[PBEsol on HSE06 bands + spin-orbit coupling] AlGaB₂N₄ (Amm2): spherically averaged electron mobility μn (300 K) = 287.2 cm²/Vs, hole mobility at 300 K averaged over x, y and z = 151.5 cm²/Vs
[PBEsol on HSE06 bands + spin-orbit coupling] SiGe (P-6m2), -0.5% biaxial strain in the (0001) plane (remark: doubtful): spherically averaged electron mobility μn (300 K) = 290.8 cm²/Vs, mean μe in the strained plane at 300 K = 307.8 cm²/Vs, electron mobility perpendicular to the strained plane at 300 K = 256.8 cm²/Vs, hole mobility at 300 K averaged over x, y and z = 5119 cm²/Vs, average hole mobility in the strained plane at 300 K = 6586 cm²/Vs
[PBEsol on HSE06 bands + spin-orbit coupling] Al₂CaC₂ (P3̄m1): spherically averaged electron mobility μn (300 K) = 199.9 cm²/Vs, μn (⊥ c, T = 300 K) = 264.8 cm²/Vs, electron mobility μe in the c direction at 300 K = 70.02 cm²/Vs, mean μe in the strained plane at 300 K = 264.8 cm²/Vs, electron mobility perpendicular to the strained plane at 300 K = 70.02 cm²/Vs, hole mobility at 300 K averaged over x, y and z = 80.29 cm²/Vs
[PBEsol on HSE06 bands + spin-orbit coupling] chalcopyrite InAgS₂ (I4̄2d), biaxially strained by -1.5% in the (001) plane: spherically averaged electron mobility μn (300 K) = 505.7 cm²/Vs, mean μe in the strained plane at 300 K = 505.9 cm²/Vs, electron mobility perpendicular to the strained plane at 300 K = 505.4 cm²/Vs, hole mobility at 300 K averaged over x, y and z = 32.90 cm²/Vs, average hole mobility in the strained plane at 300 K = 29.02 cm²/Vs, out-of-plane hole mobility at 300 K (normal to the strain plane) = 40.65 cm²/Vs; vs experiment: InAgS2 (I-42d): electron mobility = 150 cm²/(V s) (single crystal, 4e+15 carriers per cm³, n-type, annealed under S or Se deficiency)
[PBEsol on HSE06 bands + spin-orbit coupling] Ca₂OS (R3̄m): spherically averaged electron mobility μn (300 K) = 66.31 cm²/Vs, μn (⊥ c, T = 300 K) = 67.35 cm²/Vs, electron mobility μe in the c direction at 300 K = 64.23 cm²/Vs
[PBEsol on HSE06 bands + spin-orbit coupling] AlYO₃ (P3m1), biaxially strained by -3% in the (0001) plane: spherically averaged electron mobility μn (300 K) = 90.56 cm²/Vs, mean μe in the strained plane at 300 K = 107.9 cm²/Vs, electron mobility perpendicular to the strained plane at 300 K = 55.89 cm²/Vs
[PBEsol on HSE06 bands + spin-orbit coupling] MgNaAs (P4/nmm): spherically averaged electron mobility μn (300 K) = 359.8 cm²/Vs, μn (⊥ c, T = 300 K) = 388.0 cm²/Vs, electron mobility μe in the c direction at 300 K = 303.3 cm²/Vs, hole mobility at 300 K averaged over x, y and z = 25.29 cm²/Vs, hole mobility in the ab plane at 300 K = 32.44 cm²/Vs, c-axis hole mobility at 300 K = 10.97 cm²/Vs
[PBEsol on HSE06 bands + spin-orbit coupling] GaS (R3̄m), +1.12% shear, axes [11̄00] and [0001]: spherically averaged electron mobility μn (300 K) = 77.67 cm²/Vs, hole mobility at 300 K averaged over x, y and z = 68.51 cm²/Vs; vs experiment: GaS (P63/mmc): electron mobility = 25 cm²/(V s) (single crystal, 298 K, Hall mobility, n-type, under illumination, photo-Hall effect); unstrained GaS (P63/mmc): hole mobility = 80 cm²/(V s)
[PBEsol on HSE06 bands + spin-orbit coupling] Al₂GaPAs₂ (P3m1), biaxially strained by +1.2% in the (0001) plane: spherically averaged electron mobility μn (300 K) = 325.0 cm²/Vs, mean μe in the strained plane at 300 K = 353.4 cm²/Vs, electron mobility perpendicular to the strained plane at 300 K = 268.2 cm²/Vs, hole mobility at 300 K averaged over x, y and z = 232.2 cm²/Vs, average hole mobility in the strained plane at 300 K = 298.6 cm²/Vs, out-of-plane hole mobility at 300 K (normal to the strain plane) = 99.30 cm²/Vs
[PBEsol on HSE06 bands + spin-orbit coupling] MgTe (R3̄m), biaxially strained by +0.5% in the (0001) plane: spherically averaged electron mobility μn (300 K) = 100.3 cm²/Vs, mean μe in the strained plane at 300 K = 117.7 cm²/Vs, electron mobility perpendicular to the strained plane at 300 K = 65.40 cm²/Vs, hole mobility at 300 K averaged over x, y and z = 67.56 cm²/Vs, average hole mobility in the strained plane at 300 K = 36.61 cm²/Vs, out-of-plane hole mobility at 300 K (normal to the strain plane) = 129.4 cm²/Vs
[PBEsol on HSE06 bands + spin-orbit coupling] YNaS₂ (R3̄m): spherically averaged electron mobility μn (300 K) = 39.27 cm²/Vs, μn (⊥ c, T = 300 K) = 43.13 cm²/Vs, electron mobility μe in the c direction at 300 K = 31.53 cm²/Vs
[PBEsol on HSE06 bands + spin-orbit coupling] AuBa₂As (Fm3̄m): spherically averaged electron mobility μn (300 K) = 408.8 cm²/Vs, hole mobility at 300 K averaged over x, y and z = 110.0 cm²/Vs
[PBEsol on HSE06 bands + spin-orbit coupling] ZnCdTe₂ (R3m), +6.75% shear, axes [11̄00] and [0001]: spherically averaged electron mobility μn (300 K) = 1043 cm²/Vs, hole mobility at 300 K averaged over x, y and z = 155.6 cm²/Vs
[PBEsol on HSE06 bands + spin-orbit coupling] Mg₃BN₃ (P4/mmm): spherically averaged electron mobility μn (300 K) = 176.2 cm²/Vs, μn (⊥ c, T = 300 K) = 212.1 cm²/Vs, electron mobility μe in the c direction at 300 K = 104.4 cm²/Vs, mean μe in the strained plane at 300 K = 212.1 cm²/Vs, electron mobility perpendicular to the strained plane at 300 K = 104.4 cm²/Vs
[PBEsol on HSE06 bands + spin-orbit coupling] Zn₂CdMgO₄ (I4̄2m): spherically averaged electron mobility μn (300 K) = 188.5 cm²/Vs, μn (⊥ c, T = 300 K) = 192.5 cm²/Vs, electron mobility μe in the c direction at 300 K = 180.6 cm²/Vs
[PBEsol on HSE06 bands + spin-orbit coupling] InSc₂N₃ (P3̄m1), biaxially strained by -3.6% in the (0001) plane: spherically averaged electron mobility μn (300 K) = 288.3 cm²/Vs, mean μe in the strained plane at 300 K = 309.9 cm²/Vs, electron mobility perpendicular to the strained plane at 300 K = 245.3 cm²/Vs, hole mobility at 300 K averaged over x, y and z = 309.7 cm²/Vs, average hole mobility in the strained plane at 300 K = 389.1 cm²/Vs, out-of-plane hole mobility at 300 K (normal to the strain plane) = 150.9 cm²/Vs